DFT results

amorphous form of InGaZnO₄, metal with the most spin at an O vacancy holding one H (charge 0; with one electron trapped on metals) | r²SCAN (remark: not checked against measurements; a learned potential made the glass; this method's Ga and In couplings were 30 to 70% too small in two measured radicals; the isotropic part lacks core polarization; such forms are almost never the stable ones; most sites may ionize in a larger cell; some sites aren't minima in HSE06; some sites ionize in HSE06; some sites have a separate and much higher structure than the next lower charge's) | mean ¹¹⁵In Fermi-contact coupling over 21 sites that are In: 4369 MHz | isotropic part of the ¹¹⁵In hyperfine tensor (lowest across 21 sites where the atom concerned is In): 1331 MHz | highest ¹¹⁵In Fermi contact hyperfine coupling over 21 sites where the metal in question is In: 7693 MHz | ¹¹⁵In isotropic hyperfine constant a_iso, 1σ over 21 sites where that metal is In: 1820 MHz | isotropic ¹¹⁵In hyperfine coupling (mean over the 3 sites where it's bonded to 3 O and 1 H): 4615 MHz | ¹¹⁵In A_iso, averaged over the 10 sites where it is bonded to 4 O: 4658 MHz